{"formula": "CsRb4I5(11-20) surface", "sg": "R-3m", "case": "10.4 Å thick layer", "xc": "hybrid DFT (HSE06)", "calculated VBM–CBM gap [eV]": 4.4}
{"formula": "V6CuP", "sg": "P3", "xc": "vdW-DF2", "calculated VBM–CBM gap [eV]": 0.0}
{"formula": "Ba3As2O2Se6", "sg": "P-3m1", "xc": "DFT-PBEsol", "calculated VBM–CBM gap [eV]": 0.2}
{"formula": "Mg4Ag5Bi", "sg": "P4/mmm", "case": "(110) surface, 9.5 Å film", "xc": "hybrid DFT (HSE06)", "calculated VBM–CBM gap [eV]": 0.0}
{"formula": "Ba3SrHf2Se8", "sg": "Pm", "xc": "hybrid DFT (HSE06)", "calculated VBM–CBM gap [eV]": 3.0}
{"formula": "Co2Te2ClBr", "sg": "Pmm2", "xc": "hybrid DFT (HSE06)", "calculated VBM–CBM gap [eV]": 0.0}
{"formula": "ScTaS4", "sg": "P2/m", "xc": "HSE06+D3", "calculated VBM–CBM gap [eV]": 0.7}
{"formula": "Pt2Ni3Al5", "sg": "P4/mmm", "xc": "DFT-PBEsol", "calculated VBM–CBM gap [eV]": 0.0}
{"formula": "SnC (tin monocarbide)", "sg": "R-3m", "case": "(11-20) facet, 5.3 Å thick layer", "xc": "DFT-PBEsol", "calculated VBM–CBM gap [eV]": 0.0}
{"formula": "NbCo", "sg": "Pnma", "case": "(010) surface, 5.9 Å film", "xc": "hybrid DFT (HSE06)", "calculated VBM–CBM gap [eV]": 0.0}
{"formula": "Zr2NbSb", "sg": "P4/mmm", "xc": "DFT (r2SCAN)", "calculated VBM–CBM gap [eV]": 0.0}
{"formula": "Ag2Ga2SeTe3", "sg": "C2", "xc": "r²SCANh", "calculated VBM–CBM gap [eV]": 1.2}